Cl₃HHg [P1̄, no. 2] was studied in r²SCAN+D3(BJ), where its electron effective mass equals 0.59 m₀.
Within r2SCAN meta-GGA, Al₂As₃B₄PSb₂ [Cm, no. 8] (remark: doubtful) is found to have an electron effective mass of 0.17 m₀.
ordered Mg₀.₅Hg₀.₅Te [Pmn2₁, no. 31] was studied in TASK, where its electron effective mass equals 0.18 m₀.
cesium silver oxide (CsAgO₂) [C2/c, no. 15] was studied in AK13 (remark: doubtful), where its electron effective mass equals 3.00 m₀.
BrCl₇Mo₂O₂ [P1, no. 1] was studied in rVV10, where its electron effective mass equals 1.70 m₀.
the Ti-Mn-Ga compound TiMnGa [I4mm, no. 107] was studied in HSE06 hybrid DFT, where its electron effective mass equals 0.47 m₀.
Within DFT (PBEsol), BaMgO₈S₂ [R3̄, no. 148] is found to have an electron effective mass of 0.49 m₀.
BrMgSbSe₂ [C2/m, no. 12] was studied in TASK (remark: doubtful), where its electron effective mass equals 0.41 m₀.
Within r2SCAN meta-GGA, magnesium zinc mercury sulfide (Mg₂ZnHgS₄) [P4̄2m, no. 111] is found to have an electron effective mass of 0.21 m₀.
AlGa3Si2O10 [Pnn2] was studied in DFT (PBEsol), where its electron effective mass equals 0.38 m₀.
Within MS1, H₆IrKNaRb [F4̄3m, no. 216] is found to have an electron effective mass of 0.49 m₀.
GaSc2In2N5 [C2/m] was studied in r2SCAN meta-GGA, where its electron effective mass equals 0.20 m₀.
ordered Sc₀.₅Ga₀.₅N [R3̄m, no. 166] was studied in DFT-LDA, where its electron effective mass equals 0.33 m₀.
barium titanium nitride (BaTiN₂) [I4̄2d, no. 122] was studied in GLLB-SC, where its electron effective mass equals 2.01 m₀.
Within HSE06 hybrid DFT, S₃SeTl₃V [R3m, no. 160] (remark: doubtful) is found to have an electron effective mass of 1.26 m₀.
Within r2SCAN meta-GGA, Li₃S₃TaTe [R3m, no. 160] (remark: doubtful) is found to have an electron effective mass of 1.79 m₀.
AlAs₂B₃N₂ [Cm, no. 8] was studied in HSE06 hybrid DFT, where its electron effective mass equals 0.53 m₀.
magnesium aluminum tin arsenide (MgAl₂SnAs₄) [I4̄2m, no. 121] was studied in r2SCAN meta-GGA, where its electron effective mass equals 0.35 m₀.
Within TASK, MgNSSc [P4/mmm, no. 123] is found to have an electron effective mass of 0.40 m₀.
Within r²SCAN+D3(BJ), Ag₂C₂N₂OS [Pm, no. 6] is found to have an electron effective mass of 0.68 m₀.
Bi₂K₂O₂SSe [P4mm, no. 99] was studied in HSE06+D3(BJ), where its electron effective mass equals 0.27 m₀.
AlAs₂Ga₂P [Cm, no. 8] was studied in r2SCAN meta-GGA (remark: doubtful), where its electron effective mass equals 0.19 m₀.
sodium copper sulfide (NaCu₃S₂) [P3̄m1, no. 164] was studied in DFT (PBEsol), where its electron effective mass equals 0.27 m₀.
O₈Rb₂Se₂Sr [R3̄m, no. 166] was studied in AM05, where its electron effective mass equals 0.51 m₀.